fluorine–oxygen-vacancy complex in the vicinity of the Ge(001)–GeO2 interface, 0.4 Å deep in a-GeO2, measured from interface 1
functional: TASK
remark: one site in one model; shallow levels aren't counted
equilibrium charge state at E_F = E_VBM of Ge: 1 e
most stable charge state for a Fermi level at the Ge conduction-band edge: -1 e